Formula & System & Method & Remark & Result \\
\hline
rutile-type TiO$_{2}$–SiO$_{2}$ superlattice with (101) interfaces & 1 + 1 cation layers per period, relaxed at zero stress, P21 & HSE06 on r²SCAN+rVV10 geometries & not checked against measurements & calculated band gap 3.3 eV \\
perovskite SrHfO3 & (111) film at +2% biaxial strain, space group P21/c & r²SCAN+rVV10 & not checked against measurements & calculated band gap 4.6 eV \\
wurtzite Zn$_{0.67}$Mg$_{0.33}$O doped with Al (12.5% of cation sites), charge-compensated by cation vacancies (6.25% of cation sites) & stress-free, Zn$_{23}$Mg$_{16}$Al$_{6}$O$_{48}$ SQS supercell, one configuration & DFT-PBEsol & the same calculation in HSE06 missed its lab check & calculated band gap (counting any defect levels) 1.4 eV \\
Pca2₁ Hf$_{0.5}$Zr$_{0.5}$O$_{2}$ with 18.8% Ti on the cation sites & stress-free, one Hf$_{13}$Zr$_{13}$Ti$_{6}$O$_{64}$ SQS, homogeneous ferroelectric reversal, oxygen shifting across the cation planes via the Pbcm phase & HSE06 on r²SCAN+rVV10 geometries & - & calculated band gap (at the transition state) 4.5 eV \\
w-Al$_{0.75}$Sc$_{0.25}$N:(Zn,O) with Zn substituting 4.17% of cations and O substituting 4.17% of anions & stress-free, Al$_{34}$Sc$_{12}$Zn$_{2}$N$_{46}$O$_{2}$ SQS supercell, one configuration & HSE06 on r²SCAN+rVV10 geometries & this method missed its lab check & calculated band gap (counting any defect levels) 4.5 eV \\
a (100) superlattice of rutile TiO2 and GeO2 & 1 and 1 cation planes in turn, stress-free, space group Cmmm & HSE06 on r²SCAN+rVV10 geometries & not checked against measurements & calculated band gap 2.9 eV \\
wurtzite AlN with Gd on 8.33% of the cation sites & (0001) film at +1% biaxial strain, one quasi-random Al44Gd4N48 cell & HSE06 on r²SCAN+rVV10 geometries & this method missed its lab check; 4f levels left out & calculated band gap (counting any defect levels) 4.8 eV \\
perovskite SrTiO$_{3}$:Hf (1 Hf_Ti per 4 f.u.) & unstressed P1 phase & HSE06 on r²SCAN+rVV10 geometries & not checked against measurements; its symmetry isn't settled & calculated band gap 3.6 eV \\